| Crystal | System | Theory | Remark | Result |
|---|---|---|---|---|
| near-interface V_Si under pseudomorphic Ge on the (001) face of Si | d = 0.7 Å into Si from interface 1, site coordinated by 2 Ge and 2 Si atoms | HSE06 | one site in one model; shallow levels aren't counted; a nearby site is lower; a lower state of another sort isn't counted | stable charge state q for E_F = E_V (Ge) -1 e; q(E_F = E_C), Ge -2 e |
| intermediate in the aqueous cleavage of the Si-C bond of Si(OH)3-CH3 (a cluster model of a low-k organosilicate) by F⁻ | 2 further explicit waters, etchant at 1 mol/L, associative path; at this point: adduct | ωB97M-V/SMD//B3LYP-D4 | - | Wiberg bond order (WBO) of the silicon–carbon bond to the leaving group 0.75; IAO partial charge of the central Si 1.82 e; IAO atomic charge on the departing C atom -0.93 e; WBI(Si–F, new bond) 0.43 |
| interstitial O beneath the mixed Si/Ti-terminated (131) surface of C54 TiSi2 | axes a < b < c, the most weakly bound atom of an adsorbed layer of 5.4 O atoms/nm² (4 per cell), with the others left on the surface, most stable site 2.15 to 4.3 Å deep | rev-vdW-DF2 | - | lowest of the three vibrational frequencies of O (host atoms fixed) 230 1/cm; middle of three vibrational eigenfrequencies with only the O atom free to move 535 1/cm; wavenumber ν̃ of the highest of three localised oxygen vibrations in a static lattice 578 1/cm |
| amorphous indium gallium oxide with an atomic In:Ga ratio of 1:2 | O atom (bonded to 2 In and 2 Ga; 3.08 Å from the defect) at interstitial H (charge +1; as a hydroxyl; nearest metals Ga at 2.4 Å, In at 2.6 Å, In at 2.7 Å, In at 2.9 Å and Ga at 3.1 Å) | r2SCAN | such values missed their lab check; a learned potential made the glass | NQCC C_Q for ¹⁷O -3.45 MHz; quadrupolar asymmetry 0.45 |
| In_Ti defect 3.1 Å beneath the Si/Ti-terminated (210) surface of TiSi | axes b < c < a | BEEF-vdW on rescaled rev-vdW-DF2 geometries | the same calculation in rev-vdW-DF2 missed its lab check on pure metals | substitutional impurity formation energy (μ_In set by gaseous InH3 minus 3/2 H2, μ_Ti by bulk solid Ti) 1.69 eV; energy change on moving the impurity to this site from an equivalent site 5.1 Å below the surface -0.45 eV |
| reaction Ti(N(CH3)2)Cl* → TiCl* + N(CH3)2* on Si/Ti-terminated Ti5Si3(0001) | - | rev-vdW-DF2 | this method puts whole depositions too far uphill; the program warned about an electronic state | reaction energy for separately adsorbed reactants and products -0.05 eV |
| clean InP(110) surface | reaction Al(CH3)3(g) → Al(CH3)2* + CH3* (dissociative adsorption; Al(CH3)2 goes to the P atom and CH3 to the In atom) at two top atoms that face each other across a trough (bare In and bare P), 1.47 nm² surface cell | r2SCAN+rVV10 | its k-points omit Γ, so the gap may be too wide | E_HOMO (slab, vs. vacuum, before reaction) -5.61 eV; vacuum-referenced LUMO level of the slab prior to the reaction -3.66 eV |
| bixbyite In2O3 exposing an adsorbate-free (111) plane | Cl atom (bonded to 2 In of the surface) of reacted ZrCl4 (split into Cl3Zr (on In and O) and Cl (on In)), coverage 0.56 × 10¹⁴ cm⁻² | HSE06 ΔSCF on r2SCAN+rVV10 geometries | its lab check passed, but had no case like this; other products may be lower | Cl 2p3/2 core ionization energy (relative to the vacuum level of the surface with no adsorbate, calibrated using one experimental peak) 203.29 eV |
| amorphous indium gallium zinc oxide with an atomic ratio of In:Ga:Zn = 3:1:1 | In atom (bonded to 5 O; 2.43 Å from the defect) at interstitial H (charge -1; as a hydroxyl; nearest metals In at 2.4 Å, In at 2.7 Å, In at 2.7 Å, In at 3.0 Å and Ga at 3.2 Å) | r2SCAN | such values missed their lab check, which had only other elements; a learned potential made the glass; the structure isn't a minimum in HSE06; it may ionize in a larger cell; metals trap two of the electrons, and in HSE06 such forms are almost never as stable as charge +1 | ¹¹⁵In quadrupolar coupling constant C_Q -255 MHz; quadrupolar asymmetry 0.28 |
| magnesium-doped HfO2 in the polar Pca2_1 phase, Mg on 6.25% of cation sites with compensating V_O on 3.12% of O sites | ε_xx = ε_yy = -2% referred to the polar phase's (001) plane, this phase's own lowest-energy orientation, one SQS realization, Hf30Mg2O62 | LDA | not checked against measurements | ΔE relative to the polar Pca2_1 film -25.9 meV per formula unit |
| hexagonal BN | Mg-on-B substitution adjacent to interstitial H, at the measured lattice, charge +1, spin 1/2, about C1 symmetry, nucleus: N with 3 B at 1.44 to 1.46 Å, 2.42 Å from the atom with the most spin | r2SCAN on HSE06 geometries | in a test radical the isotropic part was over 25% off the all-electron value | ¹⁴N isotropic hyperfine coupling constant 7.91 MHz; nitrogen-14 anisotropic hyperfine parameter (A∥ − a)/2 2.84 MHz |
| polar orthorhombic (Pca21) HfO2 with K on 6.25% of the cation sites and compensating vacancies on 4.69% of the O sites | stress-free, one quasi-random Hf30K2O61 cell | PBEsol | not checked against measurements; the polar phase is strongly distorted | average high-frequency dielectric constant ε_∞ 4.97 |
| gaseous Nb(NMe2) | name: (dimethylamido)niobium | G0W0@ωB97X-D3(BJ)//ωB97X-D3(BJ) | not checked against measurements | binding energy of occupied level 13, counted from the highest, with levels of like energy grouped 37.1 eV; binding energy of occupied level 14, counted from the highest, with levels of like energy grouped 38.3 eV |
| free-standing monolayer 2H-MoSe2 with Cl replacing Se next to a vacancy of Se in the opposite Se plane | - | dielectric-dependent range-separated hybrid r2SCAN | - | stable charge state at midgap Fermi level 0.00 e; most positive thermodynamically stable charge 1 e; lowest thermodynamically stable charge state -1 e |
| reaction Hf(NH2)Cp2Cl2* → HfCp2Cl2* + NH2* on Hf/N-terminated HfN(100) | - | RPBE//rev-vdW-DF2 | this method puts whole depositions too far uphill; an adsorbate's ring lies on the surface, and has nearly left its metal | reaction energy for separately adsorbed reactants and products -0.19 eV |
| Mg-doped Ru(10-11) (one substitutional Mg in the topmost layer) | - | rev-vdW-DF2 | this method missed its lab check on pure metals | E_sub (Mg replacing Ru, solid Mg and Ru as references) -1.15 eV; energy change on moving the impurity to this site from an equivalent site 4.4 Å below the surface -1.77 eV |